Computed values

According to DFT-PBE, Ca3Co3PbSn2 (Imm2) has a formation energy of -0.2 eV atom⁻¹. At the DFT-r2SCAN level, FePt2Ni6 (C2/m) shows a formation energy of -0.1 eV atom⁻¹. At the PET-OMat-S (machine-learned potential) level, B2 VRu (Pm-3m) shows a formation energy of -0.2 eV atom⁻¹. According to DFT-r2SCAN, Al7P2As3Sb2 (Cm) has a formation energy of -0.5 eV atom⁻¹.